r2SCAN+rVV10 gives ZB Al0.67Sc0.33N containing 8.33% calcium and 8.33% titanium (cation basis) (unstressed, disorder represented by a single Al24Sc16Ti4Ca4N48 quasirandom cell) (remark: not checked against measurements) a lattice constant a of 4.618 Å. r2SCAN+rVV10 gives the reaction Si-O + H2S → Si-SH + H-O of one molecule with one Si-O bond in Si22C22O33H66 model of organosilicate glass (SiCOH) with a methyl-to-silicon ratio of 1 (product structure, for one Si–O bond (1.63 Å, Si–O–Si angle 132°) chosen for a low-lying TS, with 3 O and 1 C around the attacked Si and 2 Si around the leaving O) (remark: the glass is a bond-switching model) a distance from the attacked Si to the leaving O of 3.52 Å, a distance from the attacked Si to the molecule's S of 2.13 Å, a distance from the molecule's S to the transferred H of 3.14 Å and a distance from the leaving O to the transferred H of 0.97 Å. DFT (r2SCAN) predicts that an O atom (bonded to 3 Ga; 3.86 Å from the defect) at an O vacancy with two H 3.9 and 4.1 Å away (charge 0; as two H on metals; the missing O was bonded to 3 Ga; the metals nearest to the vacant site are Ga at 2.1 Å, Ga at 2.1 Å, Ga at 2.8 Å, Ga at 2.9 Å and Ga at 2.9 Å) in a-InGaO (In:Ga = 1:5) (remark: not checked against measurements; a learned potential made the glass; includes a lasting rearrangement of the glass; with the core hole its sign may differ) has an initial-state O 1s binding-energy shift (relative to its element's mean in the defect-free film) of -0.17 eV and an initial-state O 1s binding-energy shift (relative to the same atom without the defect) of -0.20 eV. G0W0@ωB97X-D3(BJ)//ωB97X-D3(BJ) predicts that gaseous NiCpF (name: (cyclopentadienyl)fluoronickel) (remark: not checked against measurements) has a binding energy of occupied level 1 (counted from the highest, with levels of like energy grouped) of 9.0 eV, a binding energy of occupied level 2 (counted from the highest, with levels of like energy grouped) of 10.0 eV, a binding energy of occupied level 3 (counted from the highest, with levels of like energy grouped) of 10.4 eV, a binding energy of occupied level 4 (counted from the highest, with levels of like energy grouped) of 10.4 eV, a binding energy of occupied level 5 (counted from the highest, with levels of like energy grouped) of 11.3 eV and a binding energy of occupied level 6 (counted from the highest, with levels of like energy grouped) of 11.8 eV.